Calculated properties

Formula	Symmetry	Case	Method	Remark	Result	measured
orthorhombic Y2PbSi	#38	at the lattice parameters of Y2SiGe	r2SCAN+SOC	-	average DOS within approximately ±0.2 eV of the Fermi level 0.415 states/eV per atom; average Fermi velocity 5.256 10⁵ m/s	-
hexagonal manganese germanium nitride (MnGeN2)	#194	-	MS2	-	average DOS within approximately ±0.2 eV of the Fermi level 0.290 states/eV per atom; spin polarization near the Fermi level -7.39 %; highest spin magnetic moment among all atomic sites 2.616 μ_B	MnGeN2 (Pna21): ordered moment 3.5 μB (for Mn, 298 K)
FeRh2Al3	P4/mmm	+1.8% shear strain between [100] and [001]	WC	-	average DOS within approximately ±0.2 eV of the Fermi level 0.527 states/eV per atom	-
hexagonal Zr6SiP2	#189	-	r²SCAN	-	average DOS within approximately ±0.2 eV of the Fermi level 0.291 states/eV per atom	-
MnP-type molybdenum monoarsenide	-	sheared by +2.25% between the [001] and [010] axes	r²SCAN	-	average DOS within approximately ±0.2 eV of the Fermi level 0.543 states/eV per atom; elastic strain energy 1.755 meV atom⁻¹; shear stress σ_s 1.464 GPa	-
monoclinic PdTa2Se6	#12	-	optPBE-vdW	-	average DOS within approximately ±0.2 eV of the Fermi level 0.508 states/eV per atom	-
trigonal Mn2Fe3Al4	#164	P = 4 GPa	LDA	-	average DOS within approximately ±0.2 eV of the Fermi level 0.929 states/eV per atom; spin polarization near the Fermi level -18.69 %; highest spin magnetic moment among all atomic sites 1.397 μ_B	-
cubic PuAl2	#227	-	PBEsol	not the ground state; doubtful: the average over energy may be far from the value at the Fermi level itself, and can even change the other way	average DOS within approximately ±0.2 eV of the Fermi level 1.926 states/eV per atom	-